| compound | case | functional | remark | result |
|---|---|---|---|---|
| RhSi growth on the Si-terminated (011) surface of MnP-type RhSi (lattice parameters b < a < c) by thermal ALD with RhCl3 first and SiH3CH3 second | doses: 10 Pa for 2 s then 100 Pa for 10 s, with 5 s purges | a mean-field microkinetic model on rev-vdW-DF2 (worse than guessing on published processes) | this model missed its lab check; growth from the precursor alone may be false; saturation is unsure, as dense layers rebuild the surface; unlimited, CVD-like growth from an endless supply of gas, off the film's composition, with solid C favoured; growth may be false, as a reactant would probably just condense | net Rh GPC at 200 °C 19 atoms/nm²; net Si GPC at 200 °C 4.0 atoms/nm²; net Rh GPC at 300 °C 1400 atoms/nm²; net Si GPC at 300 °C 420 atoms/nm²; net Rh GPC at 400 °C 28000 atoms/nm²; net Si GPC at 400 °C 14000 atoms/nm² |
| thermal ALD of Rh on the Rh(111) surface from alternating pulses of [RhCl(CO)2]2 and SiH4 | doses: 10 Pa for 2 s then 100 Pa for 10 s, with 5 s purges | a mean-field microkinetic model on rev-vdW-DF2 (worse than guessing on published processes) | this model missed its lab check; the model has no sink for the precursor's carbon, so any that stays limits growth; some by-products' volatility is assumed; by-products leave only because the model's crowding weakens their binding; self-limited growth, with solid Si favoured | net Rh GPC at 100 °C 0.20 atoms/nm² |